Calculated properties

zirconium nitride (ZrN) (No. 194), (10-10) surface plane, 5.5 Å thick layer by WC (remark: doubtful: it includes the strain energy of another functional's geometry) -> surface energy γ 1.65 J/m²
SrNi2As2 (101) surface (No. 139), 7.6 Å thick layer by GGA-PBEsol -> surface energy γ 0.88 J/m²
wilkmanite (trinickel tetraselenide) (No. 12), (001) surface plane, 15.8 Å thick layer by GGA-PBEsol -> surface energy γ 1.03 J/m²
ordered PdGe0.5Si0.5 (100) surface (No. 31), 3.5 Å thick layer by GGA-PBE (remark: doubtful: it includes the strain energy of another functional's geometry) -> surface energy γ 1.24 J/m²
tetragonal lanthanum vanadate (100) surface, 7.5 Å thick layer by PET-MAD-S 1.6+D3(BJ) (machine-learned potential) -> surface energy γ 0.66 J/m²
Mg2Si (Fm-3m), (110) surface, 8.9 Å film by SCAN (remark: doubtful: it includes the strain energy of another functional's geometry) -> surface energy γ 0.90 J/m²
Zr3Ta2C5 (100) surface (No. 166), 11.2 Å thick layer by GGA-PBEsol (remark: doubtful: it includes the strain energy of another functional's geometry) -> surface energy γ 4.44 J/m²
NaMoO2 (11-20) surface (No. 166), 5.7 Å thick layer by GGA-PBE (remark: doubtful: it includes the strain energy of another functional's geometry) -> surface energy γ 0.72 J/m²
fcc platinum (111) surface, 15.9 Å thick layer by MEAM (force field) -> surface energy γ 1.71 J/m² [experiment: Pt (Fm-3m): mean surface energy 2.28 J/m² (at the melting point)]
ZnGeN2 (P21/c), (010) surface, 15.9 Å film by PET-OMat-S (machine-learned potential) -> surface energy γ 1.23 J/m²
TiMo5 (100) surface (No. 10), 5.5 Å thick layer by GGA-PBE (remark: doubtful: it includes the strain energy of another functional's geometry) -> surface energy γ 3.35 J/m²
AlBNSb (11-20) surface (No. 156), 3.4 Å thick layer by GGA-PBEsol -> surface energy γ 0.40 J/m²
Ga3PAs2 (10-10) surface (No. 186), 10.2 Å thick layer by PET-OMat-S+D3(BJ) (machine-learned potential) -> surface energy γ 0.76 J/m²
ZrVSi (100) surface (No. 129), 3.7 Å thick layer by PET-MAD-S 1.6 (machine-learned potential) -> surface energy γ 2.54 J/m²
ZrSnS4 (Imma), (110) surface, 5.1 Å film by r²SCAN (remark: doubtful: it includes the strain energy of another functional's geometry) -> surface energy γ 0.41 J/m²
Na3LiI4 (R-3m), (10-10) surface, 6.5 Å film by GGA-PBE -> surface energy γ 0.19 J/m²
stishovite (silica), (001) surface plane, 4.0 Å thick layer by PBE+D3(BJ) (remark: doubtful: it includes the strain energy of another functional's geometry) -> surface energy γ 3.27 J/m² [experiment: SiO2 (amorphous): mean surface energy 0.27 J/m² (surface enthalpy)]
rock salt scandium antimonide (001) surface (No. 225), 11.8 Å thick layer by GGA-PBE -> surface energy γ 0.52 J/m²
ordered Zr0.5Ti0.5O2 (100) surface (No. 31), 7.8 Å thick layer by rigid-ion Morse (force field) -> surface energy γ 0.90 J/m²
Fe3Sn (0001) surface (No. 194), 8.5 Å thick layer by GGA-PBEsol -> surface energy γ 1.69 J/m²
ordered HgS0.6Te0.4 (11-20) surface (No. 160), 6.6 Å thick layer by r²SCAN -> surface energy γ 0.15 J/m²
L11 NiCu (11-20) surface, 7.4 Å thick layer by MACE-MPA-0 (machine-learned potential) -> surface energy γ 2.08 J/m²
TaNiSi2 (100) surface (No. 31), 8.2 Å thick layer by rev-vdW-DF2 (remark: doubtful: it includes the strain energy of another functional's geometry) -> surface energy γ 1.41 J/m²
WMo2 (001) surface (No. 69), 13.3 Å thick layer by GGA-PBE (remark: doubtful: it includes the strain energy of another functional's geometry) -> surface energy γ 2.81 J/m²